HP1-SiS₂, uniaxially strained by -2.4% along [001] by HSE06+D3 -> lattice constant a 6.281 Å, lattice constant b 8.047 Å, lattice constant c 5.724 Å, density 2.157 g/cm³, mean distance to the nearest neighbour 2.121 Å, shortest distance from Si to its first shell of neighbours 2.118 Å; vs measured: unstrained SiS2 (Ibam): density = 2020 kg/m³, or 2.02 g/cm³ (298 K)
hexagonal ordered CdW₀.₅Mo₀.₅N₂ (P6̄m2, #187) by SCAN+rVV10 -> volume 11 Å³/atom
tetragonal Ti₂NbMo₅ (I4/mmm, #139) by optB88-vdW -> density of states within about 0.4 eV of the Fermi level 0.988 states/eV per atom
monoclinic RbNaCuP (P2₁/m, #11) by HSE06 hybrid DFT -> lattice constant a 6.166 Å, lattice constant b 5.313 Å, lattice constant c 6.621 Å, density 3.150 g/cm³, mean distance to the nearest neighbour 2.714 Å, β of the conventional cell 99.37 °